formula & symmetry & method & result \\
\hline
orthorhombic Al12Pd & Cmmm, no. 65 & r²SCAN & formation energy -0.12 eV/atom \\
trigonal I2Pb2Te & P-3m1, no. 164 & HSE06 & theoretical least direct gap 2.00 eV \\